formula & space group & system & method & remark & result \\
\hline
ordered W₀.₄Mo₀.₆S₂ & Cm & - & r2SCAN+D3(BJ) & - & average spacing between neighboring layers 6.165 Å \\
intermetallic Sc₄Pd₂NiZn & R3̄m & neutral vacant palladium site (VPd), 32 atoms per supercell, pure elements as reference & r2SCAN+rVV10 & - & E_f 2.31 eV \\
Sc8As3Se4 & C2/m & - & PET-OMat-S (machine-learned potential) & - & formation enthalpy -1.41 eV atom⁻¹ \\
KNbO3 & Fd-3m & - & GW (G0W0 from HSE06) & - & computed largest spacing between adjacent energy levels near the Fermi level 4.515 eV; computed energy separation between the highest filled and lowest empty states 4.515 eV \\
intermetallic Pd₃InSn₂ (110) surface & Cmcm & film thickness 12.2 Å & AM05 & doubtful: it includes the strain energy of another functional's geometry & surface energy σ 1.11 J m⁻² \\
intermetallic YPdAl₅ & P4/mmm & zinc substitutional on palladium (ZnPd), substitution level 1/4 & HSE06 & - & average DOS within approximately ±0.4 eV of the Fermi level 0.266 states/eV per atom \\
A15 V₃Au & Pm3̄n & cobalt substitutional on gold (Co_Au), substitution level 1/8 & AM05 & doubtful: it includes the strain energy of another functional's geometry & substitutional energy -0.56 eV \\
HgZnO2 & I-42d & Ag substituting for Hg, 1 in 8 & r²SCAN & - & total spin magnetic moment of the cell 1 μB; max. atomic spin moment m_s 0.302 μB \\
Ga₄Al₃P₃As₄ & R3m & - & HSE06 & - & computed largest spacing between adjacent energy levels near the Fermi level 1.988 eV; computed energy separation between the highest filled and lowest empty states 1.988 eV \\
RuRh2Pd & P4/mmm & (110) surface, 7.6 Å film & HSE06 & - & workfunction 4.92 eV \\
tantalum manganese boride (TaMn₂B₄) & Immm & carbon substitutional on boron (CB) (3-fold site), substitution level 1/20 & PBEsol & - & substitutional energy 1.93 eV \\
MgLaPtIn3 & Pmma & - & PBEsol & - & average DOS within approximately ±0.4 eV of the Fermi level 0.368 states/eV per atom \\